formula; system; functional; remark; ²⁷Al Fermi contact coupling A_iso [MHz]; ²⁷Al dipolar hyperfine coupling b (A_∥ = a_iso + 2b) [MHz]
wurtzite aluminum nitride; Cr at the Al position (CrAl), charge +2, spin 1/2, about Cs symmetry, nucleus: Al with 4 N at 1.87 to 1.97 Å, 3.12 Å from the atom with the most spin, mean of 2 alike; r²SCAN on HSE06 geometries; the isotropic part lacks core polarization; 12.0; 1.49
corundum (alumina); Hf-Mg pair (HfAl–MgAl), charge +1, spin 1/2, about C1 symmetry, nucleus: Al with 6 O at 1.85 to 1.96 Å, 1.94 Å from the atom with the most spin; HSE; the isotropic part lacks core polarization; -13.3; 0.84